r2SCAN+rVV10 run on CsI₆K₂Sb [#146] finished: ΔHf = -1.1 eV per atom
r2SCAN run on Ta2V4Zn3N3 [C2/c] finished: ΔHf = -0.8 eV per atom
r2SCAN run on Ba₂N₆P₂Th [#166] finished: ΔHf = -1.2 eV per atom
r2SCAN+rVV10 run on Cl₇SbSn₂ [#15] finished: ΔHf = -1.1 eV per atom
r2SCAN+rVV10 run on I₆K₃NaRb₂ [#12] finished: ΔHf = -1.6 eV per atom
r2SCAN run on CoFe₂Rh₉ [#123] finished: ΔHf = -0.1 eV per atom
r2SCAN+rVV10 run on As₄GeMg₃Rb₂ [#21] finished: ΔHf = -0.7 eV per atom
r2SCAN run on NpO₆PbPt [#163] finished: ΔHf = -1.8 eV per atom